Computed values

amorphous In-Ga-Zn oxide (In:Ga:Zn = 1:2:1), Zn atom (bonded to 5 O; 2.81 Å from the defect) at interstitial H (charge -1; as a hydroxyl; nearest metals Ga at 2.3 Å, Ga at 2.3 Å, Zn at 2.8 Å, Zn at 3.0 Å and In at 3.0 Å) | r2SCAN (remark: not checked against measurements; a learned potential made the glass; metals trap two of the electrons, and in HSE06 such forms are almost never as stable as charge +1; includes a lasting rearrangement of the glass; without the cell's charged background, about 0.2 eV higher per unit of positive charge; with the core hole its sign may differ) | Zn 1s binding energy shift in the initial-state approximation, relative to the Zn mean in the pristine film 0.14 eV | initial-state chemical shift of the Zn 1s XPS binding energy from the same atom's defect-free value 0.27 eV
amorphous In-Zn oxide (In:Zn = 1:2), Zn atom (bonded to 4 O; 3.97 Å from the defect) at an O vacancy holding one H (charge +1; as H on metal; the missing O was bonded to 4 Zn; nearest metals Zn at 1.9 Å, Zn at 1.9 Å, Zn at 2.4 Å, Zn at 3.1 Å and Zn at 3.2 Å) | r2SCAN (remark: not checked against measurements; a learned potential made the glass; without the cell's charged background, about 0.2 eV higher per unit of positive charge; with the core hole its sign may differ) | Zn 1s binding energy shift in the initial-state approximation, relative to the Zn mean in the pristine film -0.07 eV | initial-state chemical shift of the Zn 1s XPS binding energy from the same atom's defect-free value -0.01 eV
amorphous In-Ga-Zn oxide (In:Ga:Zn = 2:3:1), Zn atom (bonded to 4 O; 3.56 Å from the defect) at an O vacancy with one H 2.0 Å away (charge -1; as H on metal; the missing O was bonded to 1 In and 2 Ga; the metals nearest to the vacant site are In at 1.5 Å, Ga at 2.0 Å, Ga at 2.6 Å, Zn at 3.3 Å and Ga at 3.4 Å) | r2SCAN (remark: not checked against measurements; a learned potential made the glass; it may ionize in a larger cell; metals trap two of the electrons, and in HSE06 such forms are almost never as stable as charge +1; without the cell's charged background, about 0.2 eV higher per unit of positive charge; with the core hole its sign may differ) | Zn 1s binding energy shift in the initial-state approximation, relative to the Zn mean in the pristine film -0.12 eV | initial-state chemical shift of the Zn 1s XPS binding energy from the same atom's defect-free value -0.03 eV
amorphous In-Zn oxide (In:Zn = 1:3), Zn atom (with a share of the trapped electrons; neighbours O at 1.92 and 1.94 Å; nearest metal Zn at 2.39 Å; 1.74 Å from the defect) at an O vacancy with one H 3.9 Å away (charge -1; as H on metal; the missing O was bonded to 1 In and 3 Zn; the metals nearest to the vacant site are Zn at 1.5 Å, Zn at 1.7 Å, Zn at 1.8 Å, Zn at 2.6 Å and Zn at 2.9 Å) | r2SCAN (remark: not checked against measurements; a learned potential made the glass; metals trap two of the electrons, and in HSE06 such forms are almost never as stable as charge +1; without the cell's charged background, about 0.2 eV higher per unit of positive charge; with the core hole its sign may differ) | Zn 1s binding energy shift in the initial-state approximation, relative to the Zn mean in the pristine film 1.28 eV | initial-state chemical shift of the Zn 1s XPS binding energy from the same atom's defect-free value 1.35 eV